Simulation summary

- Dy2NiGa12 (P4/nbm): DFT-PBE (remark: 4f levels left out) computed gap between filled and empty bands at the mesh's k-points, which can be wider than the band gap (0 if under 0.1 eV) 0.00 eV
- NaYCr2O6 (Pmn21): PBE+U computed gap between filled and empty bands at the mesh's k-points, which can be wider than the band gap (0 if under 0.1 eV) 0.72 eV
- AgMn6VO12 (R-3): PBE+U computed gap between filled and empty bands at the mesh's k-points, which can be wider than the band gap (0 if under 0.1 eV) 0.18 eV
- NaFeGaF6 (P321): PBE+U computed gap between filled and empty bands at the mesh's k-points, which can be wider than the band gap (0 if under 0.1 eV) 2.99 eV
- Nd3CoGaS7 (P63): DFT-PBE (remark: 4f levels left out) computed gap between filled and empty bands at the mesh's k-points, which can be wider than the band gap (0 if under 0.1 eV) 0.00 eV
- SrCrGe3O9 (Cc): DFT (r2SCAN) computed gap between filled and empty bands at the mesh's k-points, which can be wider than the band gap (0 if under 0.1 eV) 0.50 eV
- Sr3CuVO6 (R-3c): DFT (r2SCAN) computed gap between filled and empty bands at the mesh's k-points, which can be wider than the band gap (0 if under 0.1 eV) 0.75 eV
- K2Mn4O7 (P-31m): PBE+U computed gap between filled and empty bands at the mesh's k-points, which can be wider than the band gap (0 if under 0.1 eV) 0.00 eV